r2SCAN run on Sr2Ir4GeSb3 (P-4m2) finished: mean Bader basin volume (Sr) = 17.8 Å³, mean Bader basin volume (Ir) = 24.3 Å³, mean Bader basin volume (Ge) = 16.6 Å³, mean Bader basin volume (Sb) = 20.9 Å³
r2SCAN run on Hf6PtSn2 (P-62m) finished: mean Bader charge (Hf) = 1.02 e, mean Bader charge (Pt) = -2.67 e, mean Bader charge (Sn) = -1.73 e
r2SCAN run on La2RhCu3Sb4 (P-4m2, tetragonal) finished: states at the Fermi level per eV per atom of its element (La 5d) = 0.59, states at the Fermi level per eV per atom of its element (La 4f) = 0.15, states at the Fermi level per eV per atom of its element (Rh 4d) = 0.84, states at the Fermi level per eV per atom of its element (Cu 3d) = 0.12, states at the Fermi level per eV per atom of its element (Sb 5s) = 0.039, states at the Fermi level per eV per atom of its element (Sb 5p) = 0.41
r2SCAN run on CaRh2In9 (P6/mmm) finished: unscreened plasma energy of free electrons = 3.51 eV, least unscreened plasma energy over polarisations = 3.33 eV, lowest plasmon = 12.24 eV, plasmonic quality −ε1/ε2 at 633 nm = 0.29, sunlight absorbed by an opaque piece = 36 %, daylight through a 10 nm film = 15 %